Cd4TeSeS2 [#82] | r2SCAN+rVV10 | ΔHf -0.69 eV/atom
Pt4Y3Ge6(101) slab [#11] | r²SCAN | surface energy γ 1.14 J/m²
Ga2GeSe [I-42d] | r²SCAN | magnetization M 0.00 μB per atom
Nd2GeO5 [#14] | r²SCAN (remark: 4f moments left out) | magnetization M 0.00 μB per atom